{"compound": "intermetallic PdCo4", "space_group": "I4/m", "method": "r2SCAN", "remark": "doubtful: it includes the strain energy of another functional's geometry", "formation energy per atom [eV per atom]": 0.0}
{"compound": "Sn2WMoSe8", "space_group": "P3m1", "method": "LDA", "remark": "doubtful: it includes the strain energy of another functional's geometry", "formation energy per atom [eV per atom]": -0.3}
{"compound": "intermetallic YSc4Ir5", "space_group": "P4/mmm", "method": "r2SCAN", "formation energy per atom [eV per atom]": -1.1}
{"compound": "Pb5ZnSTe5", "space_group": "P3m1", "method": "PBEsol", "formation energy per atom [eV per atom]": -0.2}
{"compound": "ScTi4Mg5", "space_group": "P4/mmm", "method": "PET-OMat-S (machine-learned potential)", "formation energy per atom [eV per atom]": 0.2}
{"compound": "tungsten niobium selenide W3NbSe8", "space_group": "P-6m2", "method": "SG4", "remark": "doubtful: it includes the strain energy of another functional's geometry", "formation energy per atom [eV per atom]": -0.7}
{"compound": "tin zirconium selenide SnZrSe4", "space_group": "C2/m", "method": "r2SCAN+rVV10", "formation energy per atom [eV per atom]": -0.9}
{"compound": "Ti2SnSiO8", "space_group": "Imm2", "method": "r2SCAN", "formation energy per atom [eV per atom]": -2.8}